Calculated properties

Task: estimate the r2SCAN+rVV10 result for C22H26O4 (space group P-1).
Answer: formation energy per atom -0.2 eV/atom